DFT results

MgV₂O₃ (P6₃/mcm, no. 193) was studied in r²SCAN+U, where its magnetic moment equals 0.00 μB per atom.
NiTeO₃·H₂O (Cmc2₁, no. 36) was studied in r²SCAN+U, where its magnetic moment equals 0.00 μB per atom.
Ni₄TeO₈ (P1̄, no. 2) was studied in r²SCAN+U (remark: the magnetic order is undecided), where its magnetic moment equals 0.15 μB per atom.
Within r²SCAN+rVV10, LiAgF₄ (I4/mcm, no. 140) is found to have a magnetic moment of 0.00 μB per atom.
Within r2SCAN meta-GGA, Sr2As2O2Se3 (C2/c) is found to have a magnetic moment of 0.00 μB per atom.
Within r2SCAN meta-GGA, ThMnNiGe₂ (I4̄m2, no. 119) is found to have a magnetic moment of 0.81 μB per atom.
Within r2SCAN meta-GGA, Ta4V2N3 (C2/m) is found to have a magnetic moment of 0.00 μB per atom.
Within r2SCAN meta-GGA, TaTc₂Al (Fm3̄m, no. 225) is found to have a magnetic moment of 0.00 μB per atom.
K2BiRuO6 (R-3) was studied in r2SCAN meta-GGA, where its magnetic moment equals 0.00 μB per atom.
Bi₂InTe₃Cl₃ (R3, no. 146) was studied in r²SCAN+rVV10, where its magnetic moment equals 0.00 μB per atom.
Within r²SCAN+rVV10, PaUO₅ (Ima2, no. 46) is found to have a magnetic moment of 0.00 μB per atom.
WOCl4 (I4) was studied in r²SCAN+rVV10, where its magnetic moment equals 0.00 μB per atom.
Gd₃CoRh₂Sn₃ (P6̄2m, no. 189) was studied in r2SCAN meta-GGA, where its magnetic moment equals 2.47 μB per atom.
Within r2SCAN meta-GGA, C14 NbCo₂ (P6₃/mmc, no. 194) is found to have a magnetic moment of 1.27 μB per atom.
CrVS3 (P6322) was studied in r2SCAN meta-GGA, where its magnetic moment equals 0.40 μB per atom.
RbOH·4H₂O (Cmm2, no. 35) was studied in r²SCAN+rVV10, where its magnetic moment equals 0.00 μB per atom.
CuIrTe₂ (P3̄m1, no. 164) was studied in r²SCAN+D4, where its magnetic moment equals 0.00 μB per atom.
Within DFT (PBE), ErSeI (Pmmn) (remark: 4f moments left out) is found to have a magnetic moment of 0.00 μB per atom.
CsAsF₆ (cesium hexafluoroarsenate) (R3̄m, no. 166) was studied in DFT (PBE), where its magnetic moment equals 0.00 μB per atom.
TiVH₄ (I4₁/amd, no. 141) was studied in r2SCAN meta-GGA, where its magnetic moment equals 0.17 μB per atom.
MgMoAl₄ (F4̄3m, no. 216) was studied in r2SCAN meta-GGA, where its magnetic moment equals 0.00 μB per atom.
Within r²SCAN+rVV10, FrSrSb (P6₃/mmc, no. 194) is found to have a magnetic moment of 0.00 μB per atom.
KAl₂Ge₂ (I4/mmm, no. 139) was studied in r2SCAN meta-GGA, where its magnetic moment equals 0.00 μB per atom.
Mg₃Cd₄TeS₆ (R3, no. 146) was studied in r²SCAN+rVV10, where its magnetic moment equals 0.00 μB per atom.